According to r²SCAN+rVV10, PdPtSe4 (space group P2/m, no. 10) has an elastic stiffness C44 of 53.8 GPa, an elastic stiffness C55 of 24.6 GPa, an elastic stiffness C66 of 28.6 GPa, an elastic stiffness C15 of -1.2 GPa, an elastic stiffness C25 of -18.0 GPa and an elastic stiffness C35 of 18.6 GPa.
At the r²SCAN+U+rVV10 level, Cl7Mo2O2Tl (space group Pmmn, no. 59) shows an elastic stiffness C44 of 8.3 GPa, an elastic stiffness C55 of 10.6 GPa and an elastic stiffness C66 of 8.4 GPa.
At the DFT-r2SCAN level, Nb2NiRh3 (space group Cmmm, no. 65) shows an elastic stiffness C44 of 78.4 GPa, an elastic stiffness C55 of 94.0 GPa and an elastic stiffness C66 of 128 GPa.
At the DFT-r2SCAN level, Al3La6S14 (space group P3, no. 143) shows an elastic stiffness C11 of 105 GPa, an elastic stiffness C12 of 44.1 GPa, an elastic stiffness C13 of 47.3 GPa, an elastic stiffness C33 of 74.4 GPa, an elastic stiffness C44 of 30.5 GPa and an elastic stiffness C14 of 1.6 GPa.
According to DFT-r2SCAN, Ir2Ni3Pt2 (space group C2/m, no. 12) has an elastic stiffness C46 of -22.4 GPa.
At the DFT-r2SCAN level, AlRh6Ti (space group P4/mmm, no. 123) shows an elastic stiffness C11 of 433 GPa, an elastic stiffness C12 of 108 GPa, an elastic stiffness C13 of 199 GPa, an elastic stiffness C33 of 346 GPa, an elastic stiffness C44 of 167 GPa and an elastic stiffness C66 of 62.3 GPa.
At the DFT-r2SCAN level, Ba3Mo4O16Sr (space group P1, no. 1) shows an elastic stiffness C24 of -4.4 GPa, an elastic stiffness C25 of -1.8 GPa, an elastic stiffness C26 of 0.8 GPa, an elastic stiffness C34 of -0.1 GPa, an elastic stiffness C35 of -9.1 GPa and an elastic stiffness C36 of 4.1 GPa.
According to DFT-r2SCAN, Nb3WZr2 (space group R-3m, no. 166) has an elastic stiffness C11 of 204 GPa, an elastic stiffness C12 of 125 GPa, an elastic stiffness C13 of 142 GPa, an elastic stiffness C33 of 225 GPa, an elastic stiffness C44 of 43.0 GPa and an elastic stiffness C14 of 5.8 GPa.
At the DFT-r2SCAN level, Ca2MgTaO6 (space group P21/c) shows an elastic stiffness C46 of 0.4 GPa.
At the DFT-r2SCAN level, HfPd6Zn (space group P4/mmm) shows an elastic stiffness C11 of 271 GPa, an elastic stiffness C12 of 103 GPa, an elastic stiffness C13 of 162 GPa, an elastic stiffness C33 of 221 GPa, an elastic stiffness C44 of 97.8 GPa and an elastic stiffness C66 of 26.8 GPa.
At the DFT-r2SCAN level, AuGa3Zr2 (space group Cm, no. 8) shows an elastic stiffness C46 of -0.7 GPa.
According to r²SCAN+rVV10, C12H28Cs2MgN12O22 (space group P-1) has an elastic stiffness C44 of 20.9 GPa, an elastic stiffness C55 of 7.8 GPa, an elastic stiffness C66 of 3.0 GPa, an elastic stiffness C14 of 3.0 GPa, an elastic stiffness C15 of -0.5 GPa and an elastic stiffness C16 of 0.3 GPa.
According to DFT-r2SCAN, Ti2NiSi2 (space group C2/m) has an elastic stiffness C44 of 102 GPa, an elastic stiffness C55 of 102 GPa, an elastic stiffness C66 of 101 GPa, an elastic stiffness C15 of 13.5 GPa, an elastic stiffness C25 of 6.0 GPa and an elastic stiffness C35 of -1.3 GPa.
At the DFT-r2SCAN level, AcF4Fr (space group P4/mmm, no. 123) shows an elastic stiffness C11 of 99.7 GPa, an elastic stiffness C12 of 29.4 GPa, an elastic stiffness C13 of 28.6 GPa, an elastic stiffness C33 of 82.1 GPa, an elastic stiffness C44 of 17.7 GPa and an elastic stiffness C66 of 18.9 GPa.
According to DFT-r2SCAN, CoMgSn4 (space group I4/mcm, no. 140) has an elastic stiffness C11 of 120 GPa, an elastic stiffness C12 of 28.3 GPa, an elastic stiffness C13 of 49.6 GPa, an elastic stiffness C33 of 86.9 GPa, an elastic stiffness C44 of 20.3 GPa and an elastic stiffness C66 of 37.2 GPa.
At the r²SCAN+rVV10 level, AsCa2InSb (space group P21/m, no. 11) shows an elastic stiffness C11 of 79.5 GPa, an elastic stiffness C12 of 30.5 GPa, an elastic stiffness C13 of 29.9 GPa, an elastic stiffness C22 of 89.6 GPa, an elastic stiffness C23 of 24.2 GPa and an elastic stiffness C33 of 112 GPa.